Calculated properties

reaction [Co(H2O)6]³⁺ + C5H7O2⁻ ⇌ [Co(C5H7O2)(H2O)4]²⁺ + 2 H2O in aqueous solution, ligand, in any protonation state: acetylacetonate
functional: ωB97M-V/C-PCM//B3LYP-D4 with no outer waters
remark: the same calculation in ωB97M-V/SMD missed its lab check
log10 of the binding constant at 25 °C: 43.2

reaction [V(H2O)6]³⁺ + C6H4O2²⁻ ⇌ [V(C6H4O2)(H2O)4]⁺ + 2 H2O in aqueous solution, ligand, in any protonation state: catecholate
functional: r2SCAN-D4/SMD//B3LYP-D4 with no outer waters
remark: the same calculation in ωB97M-V/SMD missed its lab check; the method's mean absolute error on like measurements is 10.1 log units
log10 of the binding constant at 25 °C: 47.2

the aqueous equilibrium [Rh(H2O)6]³⁺ + C6H4N3⁻ ⇌ [Rh(C6H5N3)(OH)(H2O)4]²⁺ + H2O, ligand, in any protonation state: benzotriazole
functional: ωB97M-V/C-PCM//B3LYP-D4 with no outer waters
remark: the same calculation in ωB97M-V/SMD missed its lab check
log10 of the binding constant at 25 °C: 32.6

reaction [Ti(H2O)6]³⁺ + H3SiO4⁻ ⇌ [Ti(H3SiO4)(H2O)5]²⁺ + H2O in aqueous solution, ligand, in any protonation state: silicate
functional: PBE0-D3(BJ)/SMD//B3LYP-D4 with no outer waters
remark: the same calculation in ωB97M-V/SMD missed its lab check; the method's mean absolute error on like measurements is 10.0 log units
log10 of the binding constant at 25 °C: 23.6

reaction [Cu(H2O)6]²⁺ + C8H4O4²⁻ ⇌ [Cu(C8H4O4)(H2O)4] + 2 H2O in aqueous solution, ligand, in any protonation state: phthalate
functional: ωB97M-V/SMD//B3LYP-D4 with 12 explicit outer waters
remark: this method missed its lab check; the method's mean absolute error on like measurements is 2.5 log units
log10 of the binding constant at 25 °C: 6.8
standard Gibbs energy of reaction at 25 °C: -39.0 kJ/mol

reaction [Pb(C2O4)(H2O)2] + C2O4²⁻ ⇌ [Pb(C2O4)2]²⁻ + 2 H2O in aqueous solution, ligand, in any protonation state: oxalate
functional: r2SCAN-D4/SMD//B3LYP-D4 with no outer waters
remark: the same calculation in ωB97M-V/SMD missed its lab check; the method's mean absolute error on like measurements is 10.1 log units
log10 of the binding constant at 25 °C: 8.5

the aqueous equilibrium [Ce(H2O)8]³⁺ + C7H4O3²⁻ ⇌ [Ce(C7H4O3)(H2O)6]⁺ + 2 H2O, ligand, in any protonation state: salicylate
functional: PBE0-D3(BJ)/SMD//B3LYP-D4 with 12 explicit outer waters
remark: the same calculation in ωB97M-V/SMD missed its lab check; the method's mean absolute error on like measurements is 3.3 log units
log10 of the binding constant at 25 °C: 11.6

[Hg(H2O)6]²⁺ + Br⁻ = [HgBr(H2O)5]⁺ + H2O in aqueous solution
functional: r2SCAN-D4/SMD//B3LYP-D4 with 12 explicit outer waters
remark: the same calculation in ωB97M-V/SMD missed its lab check; the method's mean absolute error on like measurements is 2.9 log units
log10 of the binding constant at 25 °C: 8.2